First-principles data

180° domain wall on the (100) plane of Pca2_1 HfO2, with the tetragonal pattern reversed and the polar layers in register, strained across the polar axis by 0% along a and +3% along b
functional: DFT-r2SCAN
remark: not checked against measurements
DW energy: 330.7 mJ/m²
barrier for the whole wall to move one step with oxygen crossing the cation plane: 29.2 mJ/m²
ΔP across the wall, with O crossing the cation plane: 140.1 μC/cm²